DFT results

SevenNet-l3i5 (machine-learned potential) predicts that Pd2Cu5 in C2/c has a bulk modulus K of 157 GPa.

r2SCAN+D3(BJ) predicts that ordered GaPSe1.5Te1.5 in P2/m has a bulk modulus K of 40 GPa.

GFN1-xTB (tight binding) gives the iridium nickel silicide IrNi2Si4 in R-3m a bulk modulus K of 82 GPa.

r2SCAN+D3(BJ) predicts that C12H4F4Cl2O2 in P-1 has a bulk modulus K of 11 GPa.